First-principles data

According to HSEsol, a (0001)-oriented Rh2In3 surface [No. 164] (5.5 Å thick layer) (remark: doubtful: it includes the strain energy of another functional's geometry) has a specific surface energy of 1.19 J m⁻².

At the DFT (PBEsol) level, a (100)-oriented IrIn surface [No. 12] (17.4 Å thick layer) shows a calculated band-gap energy of 0.00 eV.